First-principles data

Cs2TlScF6 (#225) | r2SCAN0 | calculated least direct gap: 7.63 eV | density: 5.11 g/cm³ | energy above competing phases: -3 meV/atom
MnFeRuSi (#216) | r2SCAN+rVV10 | largest atomic moment: 3.04 μB | magnetisation: 0.00 T | size of the spin polarisation at Fermi level: 0.0 % | lead of parallel spins over the best other order: -84 meV per magnetic atom
LiMnF3 (#146) | r2SCAN meta-GGA | formation energy: -3.0 eV/atom
Zr2IBrCl2 (#6) | r2SCAN+rVV10 | net magnetic moment: 0.0 μB/atom
ordered K1.25Na0.75S (#111) | HSEsol | calculated least direct gap: 3.37 eV | density: 1.88 g/cm³ | energy above competing phases: 51 meV/atom
LaYNiZn3 (Cm) | DFT (PBE) | net magnetic moment: 0.0 μB/atom
Mn3Fe2Se6 (P31m) | r2SCAN meta-GGA | density: 4.46 g/cm³ | cohesive energy: 3.74 eV/atom
cubic SrCl2 | r2SCAN+rVV10 | net magnetic moment: 0.0 μB/atom
La2CuRhO6 (R-3) | r2SCAN+rVV10 | calculated least direct gap: 0.34 eV
CsAlF3 (#225) | DD-r2SCANH with spin-orbit coupling | calculated band gap: 6.8 eV
TiFe6Zn2Ga4 (#71) | r2SCAN meta-GGA | formation energy: -0.1 eV/atom
SrZnSi (#194) | r2SCAN+rVV10 | calculated band gap: 0.0 eV